Computed values

- tetragonal TlAuS2 (P4bm): hybrid DFT (HSE06) calculated electronic band gap 0.8 eV
- cubic Nd2CdTe4(111) surface (Fd-3m): DFT (r2SCAN) γ_surf 0.4 J/m^2
- monoclinic LaNi3Ge3(113) surface (C2/m), no spin: DFT (r2SCAN) work function φ 4.0 eV
- β-hafnium nitride iodide: DFT (r2SCAN) bulk modulus B_0 38 GPa